According to HISS + transition-state theory with a kT/h prefactor, a dangling bond of Si3≡Si• type near the Si(001)/HfO2 interface (0.7 Å into the Si from interface 2, the lower (001) face of Si against HfO2, total charge 0, reaction: Si-H → H in one of that atom's back bonds) (remark: one path at one site in one model; the same calculation in HSE06 missed its lab check) has a decadic logarithm of the forward rate constant in 1/s, corrected for zero-point energy, at 125 °C of -4.7 and a decadic logarithm of the forward rate constant in 1/s, corrected for zero-point energy, at 400 °C of 2.7.